DFT results

Formula & Case & Theory & Remark & Reaction energy per added molecule (from 0 to 0.7 per nm²) [eV] & Reaction energy per added molecule (from 0.7 to 1.3 per nm²) [eV] & Reaction energy per added molecule (from 1.3 to 2 per nm²) [eV] & Reaction energy per added molecule (from 2 to 2.7 per nm²) [eV] & Reaction energy per added molecule (from 2.7 to 3.4 per nm²) [eV] & Reaction energy per added molecule (from 3.4 to 4 per nm²) [eV] \\
\hline
bare copper(111) & inhibitor layer of 1,3-dimethylimidazol-2-ylidene (bound by IMe → C5H7N2* + ½ H2), 1.48 nm² supercell & r2SCAN+rVV10 & this method missed its lab check on layers' densities and losses & -1.26 & -1.20 & -1.09 & -0.99 & -0.56 & -0.39 \\